Simulation summary

Calculations on Al8 Be4 Y1 [I4/mmm, no. 139] with DFT-r2SCAN yield a calculated band gap Eg of 0.00 eV.
Calculations on Fe2 Lu1 Si2 [I4/mmm, no. 139] (wavelength: 633, thickness: 10) with DFT-PBEsol yield a lowest of the three principal plasma energies of 3.29 eV, an Ep,mid/Ep,max of the three principal plasma energies of 0.72, an optical reflectivity at a wavelength of 633 nm of 47 %, a −Re(ε)/Im(ε) at a wavelength of 633 nm of 0.00, a CIE 1976 lightness (L*) of 72 and an a* (+ red, − green) of 2.
With DFT-r2SCAN, we obtain for Ag4 Ba1 Mg2 Si2 [P4/mmm, no. 123] an atomic volume of 20.1 A^3/atom.
Calculations on Cd1 I3 K1 [Cmcm, no. 63] (temperature: 300) with PET-OMat, anharmonic (SCPH), static frequency at 300 K (on a structure that the potential relaxed and DFT didn't) yield a lowest static optical phonon frequency at Γ (SCPH, ML potential, 300 K) of 25 1/cm.